Within r2SCAN+rVV10, the perovskite polymorph of SrTiO3 ((001) film at +0.5% biaxial strain, space group Ima2) (remark: not checked against measurements; its symmetry isn't settled) is found to have a ⟨Sr–X⟩ bond length of 2.746 Å, a d_min of Sr bonds of 2.633 Å, a Sr-site ECoN of 11.6, a maximum displacement d_max of Sr from its ideal site of 0.07 Å, a ⟨Ti–X⟩ bond length of 1.949 Å and a d_min of Ti bonds of 1.900 Å. Within r2SCAN+rVV10, C-substituted perovskite SrTiO3 (1 C on Ti sites per 4 formula units) (stress-free, space group P1) (remark: not checked against measurements) is found to have a ⟨Sr–X⟩ bond length of 2.697 Å, a d_min of Sr bonds of 2.447 Å, a Sr-site ECoN of 10.0, a maximum displacement d_max of Sr from its ideal site of 0.46 Å, a ⟨C–X⟩ bond length of 1.289 Å and a d_min of C bonds of 1.285 Å. Within r2SCAN+rVV10, the Ruddlesden–Popper (RP) compound Sr3Ti2O7 ((001) film at -1% biaxial strain, space group I4/mmm) (remark: not checked against measurements) is found to have a ⟨Sr–X⟩ bond length of 2.681 Å, a d_min of Sr bonds of 2.480 Å, a Sr-site ECoN of 9.8, a maximum displacement d_max of Sr from its ideal site of 0.03 Å, a ⟨Ti–X⟩ bond length of 1.941 Å and a d_min of Ti bonds of 1.926 Å. Within r2SCAN+rVV10, a periodic (111) heterostructure of alternating SrTiO3 and SrHfO3 perovskite layers (3 and 1 cation planes in turn, stress-free, space group P-1) (remark: not checked against measurements) is found to have a ⟨Sr–X⟩ bond length of 2.739 Å, a d_min of Sr bonds of 2.562 Å, a Sr-site ECoN of 10.8, a maximum displacement d_max of Sr from its ideal site of 0.08 Å, a ⟨Ti–X⟩ bond length of 1.959 Å and a d_min of Ti bonds of 1.933 Å. Within r2SCAN+rVV10, the Ruddlesden–Popper (RP) compound Sr4Ti3O10 ((001) film at -2% biaxial strain, space group Cmce) (remark: not checked against measurements) is found to have a ⟨Sr–X⟩ bond length of 2.674 Å, a d_min of Sr bonds of 2.494 Å, a Sr-site ECoN of 10.0, a maximum displacement d_max of Sr from its ideal site of 0.04 Å, a ⟨Ti–X⟩ bond length of 1.936 Å and a d_min of Ti bonds of 1.911 Å. Within r2SCAN+rVV10, the Ruddlesden–Popper (RP) compound Sr3Ti2O7 ((001) film clamped to the lattice of SrRuO3, space group I4/mmm) (remark: not checked against measurements) is found to have a ⟨Sr–X⟩ bond length of 2.693 Å, a d_min of Sr bonds of 2.469 Å, a Sr-site ECoN of 9.7, a maximum displacement d_max of Sr from its ideal site of 0.01 Å, a ⟨Ti–X⟩ bond length of 1.956 Å and a d_min of Ti bonds of 1.946 Å. Within r2SCAN+rVV10, a periodic (110) heterostructure of alternating SrTiO3 and LaAlO3 perovskite layers (1 and 1 cation planes in turn, stress-free, space group Pmma) (remark: not checked against measurements) is found to have a ⟨Sr–X⟩ bond length of 2.708 Å, a d_min of Sr bonds of 2.546 Å, a Sr-site ECoN of 11.3, a maximum displacement d_max of Sr from its ideal site of 0.02 Å, a ⟨La–X⟩ bond length of 2.665 Å and a d_min of La bonds of 2.461 Å. RP-phase Sr3Ti2O7 with 1 Hf_Ti per 2 f.u. (stress-free, space group C2) was studied in r2SCAN+rVV10 (remark: not checked against measurements), where its ⟨Sr–X⟩ bond length equals 2.690 Å, its d_min of Sr bonds equals 2.451 Å, its Sr-site ECoN equals 9.2, its maximum displacement d_max of Sr from its ideal site equals 0.11 Å, its ⟨Hf–X⟩ bond length equals 2.053 Å and its d_min of Hf bonds equals 2.043 Å.